When NbPd7 (space group Fm-3m) (at 3 GPa) is calculated with r2SCAN, the Poisson's ratio (Hill average) is 0.337, the longitudinal speed of sound in a polycrystal is 5.277 km/s, the transverse speed of sound in a polycrystal is 2.619 km/s and the elastic Debye temperature is 355.3 K.

We ran PET-MAD-S 1.6 (machine-learned potential) on NbCu2CoAl2 (space group Pmma) (-1% uniaxial strain along [010]) and found that its volume is 13.0 Å³ per atom.

When CoN (space group Fm-3m) is calculated with rSCAN, the net magnetic moment is 0.00 μB per atom.

We ran rev-vdW-DF2 on B3InN2P2 (space group Pmm2) (+3% biaxial strain in the (010) plane, other dimensions held) and found that its onset of strong absorption (10 per μm) is 0.937 eV, its reflectance at 589 nm is 35.40 %, its refractive index at 589 nm is 3.022, its extinction coefficient at 589 nm is 1.592, its refractive index at 193 nm is 3.096 and its extinction coefficient at 193 nm is 2.225.

When AsO8Sc2V (space group I-4) (+1% uniaxial strain along [001]) is calculated with PBEsol, the mean electron effective mass is 3.34 electron masses.

When CrSb2Zr6 (space group P-62m) is calculated with MVS, the density of states within about 0.2 eV of the Fermi level is 0.874 states/eV per atom.

When RhSc2V3 (space group R-3m) is calculated with PBEsol, the density of states within about 0.2 eV of the Fermi level is 1.575 states/eV per atom, the shear modulus (Hill average) is 26.29 GPa, the Young's modulus (Hill average) is 74.40 GPa, the elastic constant C11 is 170.5 GPa, the elastic constant C12 is 127.9 GPa and the elastic constant C13 is 130.7 GPa.

We ran optB86b-vdW+U on MnO3Ti (space group R3c) and found that its net magnetic moment is 0.00 μB per atom.